Computed values

formula & theory & remark & E$_{seg}$ relative to the most stable bulk Mo site (negative = bound) [eV] \\
\hline
O diffusion along the Σ5 (001) twist grain boundary in bcc Mo & DFT-r2SCAN & this method missed its lab check & -2.70 \\